Computed values

compound & symmetry & system & functional & result & lab value \\
\hline
Ir3Se8 & R-3 & - & r²SCAN+rVV10 & D_calc 9.36 g cm⁻³; decomposition energy (negative if stable) -27 meV per atom; atomization energy per atom 4.40 eV/atom; DOS at E_F 0.38 per eV per atom & - \\
rock salt titanium monocarbide & Fm-3m, #225 & no spin & r²SCAN & D_calc 4.91 g cm⁻³; atomization energy per atom 7.13 eV/atom; DOS at E_F 0.124 per eV per atom & TiC (NaCl type, Fm-3m): cohesive energy = 7.33 eV per atom; TiC (face-centred cubic, Fm-3m): density = 4.93 g/cm³ (298 K) \\
Ir3Zn8 & C2/m & - & r²SCAN & D_calc 12.19 g cm⁻³; decomposition energy (negative if stable) 50 meV per atom; atomization energy per atom 3.23 eV/atom; DOS at E_F 0.24 per eV per atom & - \\
Ra5V3O12F & P63/m & - & r²SCAN+rVV10 & D_calc 6.32 g cm⁻³; decomposition energy (negative if stable) 16 meV per atom; atomization energy per atom 5.96 eV/atom & - \\
tetragonal spinel cadmium manganite & - & - & r²SCAN & D_calc 5.70 g cm⁻³; decomposition energy (negative if stable) -17 meV per atom; atomization energy per atom 4.57 eV/atom & - \\
BaHf4N6 & C2/m & - & r²SCAN & D_calc 9.35 g cm⁻³; decomposition energy (negative if stable) -13 meV per atom; atomization energy per atom 6.89 eV/atom & - \\
Y3Ni6Si5 & Immm & - & r²SCAN & D_calc 6.20 g cm⁻³; decomposition energy (negative if stable) 95 meV per atom; atomization energy per atom 5.28 eV/atom; DOS at E_F 0.61 per eV per atom & - \\
Ta3ScC4 & Cmmm, #65 & - & r²SCAN & D_calc 11.66 g cm⁻³; decomposition energy (negative if stable) -1 meV per atom; atomization energy per atom 8.10 eV/atom; DOS at E_F 0.26 per eV per atom & - \\
NaAs & P2_12_12_1, #19 & - & r²SCAN & D_calc 3.37 g cm⁻³; decomposition energy (negative if stable) -23 meV per atom; atomization energy per atom 2.49 eV/atom & - \\
CuCa11Sr4O16 & I4/mmm, #139 & - & r²SCAN0 & D_calc 4.03 g cm⁻³; decomposition energy (negative if stable) 95 meV per atom & - \\
zinc oxalate & P2_1/c, #14 & - & r²SCAN & D_calc 3.51 g cm⁻³; decomposition energy (negative if stable) 81 meV per atom; atomization energy per atom 5.32 eV/atom & - \\
Heusler GaNbRu2 & Fm-3m, #225 & - & r²SCAN & D_calc 10.38 g cm⁻³; decomposition energy (negative if stable) -202 meV per atom; atomization energy per atom 6.05 eV/atom; DOS at E_F 0.04 per eV per atom & - \\
Cu2SiTeSe2 & Imm2, #44 & - & r²SCAN & D_calc 5.44 g cm⁻³; decomposition energy (negative if stable) 25 meV per atom; atomization energy per atom 3.57 eV/atom & - \\
Mg2GeSe4 & I-4, #82 & - & r²SCAN+rVV10 & D_calc 4.02 g cm⁻³; decomposition energy (negative if stable) 66 meV per atom; atomization energy per atom 3.56 eV/atom & - \\
Al2WO6 & P42/mnm & - & r²SCAN+rVV10 & D_calc 6.44 g cm⁻³; decomposition energy (negative if stable) 1 meV per atom; atomization energy per atom 6.57 eV/atom & - \\
Ta12InGd3O36 & Cm, #8 & - & r²SCAN & D_calc 8.56 g cm⁻³; decomposition energy (negative if stable) 18 meV per atom; atomization energy per atom 7.25 eV/atom & - \\
strontium orthogermanate & Pna2_1, #33 & - & r²SCAN & D_calc 4.96 g cm⁻³; decomposition energy (negative if stable) -51 meV per atom; atomization energy per atom 5.44 eV/atom & - \\
HfZr2C2 & Fddd & - & r²SCAN & D_calc 8.27 g cm⁻³; decomposition energy (negative if stable) 3 meV per atom; atomization energy per atom 7.50 eV/atom; DOS at E_F 0.30 per eV per atom & - \\
K2GeAs2 & Ibam, #72 & - & r²SCAN+rVV10 & D_calc 3.31 g cm⁻³; decomposition energy (negative if stable) -25 meV per atom; atomization energy per atom 2.92 eV/atom & - \\
MoGaO4 & I4_1md, #109 & - & r²SCAN+U+rVV10 & D_calc 6.03 g cm⁻³; decomposition energy (negative if stable) 7 meV per atom & - \\
W2NbTaS8 & Pmm2, #25 & - & r²SCAN+D4 & D_calc 6.54 g cm⁻³; decomposition energy (negative if stable) 18 meV per atom; DOS at E_F 0.36 per eV per atom & - \\
Nb18Si6C5P & C2/m & no spin & r²SCAN & D_calc 7.23 g cm⁻³; atomization energy per atom 6.85 eV/atom; DOS at E_F 0.43 per eV per atom & - \\
Nb24GaLa7O72 & Cm, #8 & - & r²SCAN & D_calc 5.04 g cm⁻³; decomposition energy (negative if stable) 40 meV per atom; atomization energy per atom 6.79 eV/atom & - \\
MgTm2Ge2 & P4/mbm, #127 & - & r²SCAN & D_calc 7.90 g cm⁻³; decomposition energy (negative if stable) -24 meV per atom; DOS at E_F 0.24 per eV per atom & - \\